Simulation summary

gas-phase dissociative electron attachment e⁻ + InEt3 → InEt2⁻ + C2H5 by ωB97M-V//ωB97X-D3(BJ) (remark: not checked against measurements) => 0 K thermochemical threshold energy 1.19 eV
gaseous Mo(NtBu), name: (tert-butylimido)molybdenum by B2GP-PLYP-D3(BJ)//ωB97X-D3(BJ) (remark: the singlet is spin-contaminated, so the true gap is probably about twice this; a ground state's spin is unsure; spin-contaminated) => relative electronic energy of the singlet (triplet = 0) 0.09 eV
isolated neutral C–P atom pair, interaction energy as a fraction of the bare internuclear repulsion, lowest state identified by scalar-relativistic r2SCAN (remark: not checked against measurements) => screening function at an interatomic distance of 0.7 Å 0.0519, screening function at an interatomic distance of 0.8 Å 0.0380, screening function at an interatomic distance of 0.9 Å 0.0252, screening function at an interatomic distance of 1 Å 0.0146, screening function at an interatomic distance of 1.1 Å 0.00662, screening function at an interatomic distance of 1.2 Å 0.00101
tetragonal (P42/nmc) ZrO2 with La on 12.5% of the cation sites, Si on 6.25% of the cation sites and compensating vacancies on 3.12% of the O sites, stress-free, one quasi-random Zr26La4Si2O62 cell by r2SCAN+rVV10 (remark: the tetragonal cell is distorted, and is tetragonal only on average) => cell volume divided by the number of cation sites 34.87 Å3
N dangling bond bonded to two Si, close to the interface of Si2N2O on (001) Si, 4.7 Å into the amorphous Si2N2O from interface 2, total charge 0, reaction: N-H + H′2 → N-H′ + HH′ by r2SCAN+rVV10 (remark: one path at one site in one model; not checked against measurements) => forward barrier height 2.71 eV, E_a,rev 2.71 eV, energy of the final state relative to the initial state 0.00 eV
gaseous Ru(OH)3, name: trihydroxoruthenium by ωB97M-V//ωB97X-D3(BJ) (remark: not checked against measurements) => vertical ionisation energy (VIE) 8.93 eV, adiabatic ionization energy 8.60 eV, vertical electron affinity 1.16 eV
the aqueous cleavage of the Si-N bond of Si(NH2)3-NHSi(OH)3 (a cluster model of silicon nitride) by F⁻, 3 further explicit waters, etchant at 1 mol/L, associative path by PBE0-D3(BJ)/SMD//B3LYP-D4 (remark: this method missed its lab check; in ωB97M-V/SMD it lies below a neighboring minimum, so is no barrier from that side) => ΔG(separated reactants → TS2) at 25 °C (H transfer) 34.6 kJ mol⁻¹, G(TS4) − G(separated reactants) for H transfer at 25 °C 27.5 kJ mol⁻¹
GaN [P63mc], Mg on Ga's site at the threading screw (c-type) dislocation, Burgers vector [0001], line along [0001], lowest core structure found, one defect per 10.4 Å of line by dielectric-dependent r2SCAN hybrid on r2SCAN geometries (remark: the same calculation in r2SCAN missed its lab check in Si) => E_b to the dislocation (E_b > 0 attractive), E_F at midgap, q_core = 0, q_bulk = -1 0.83 eV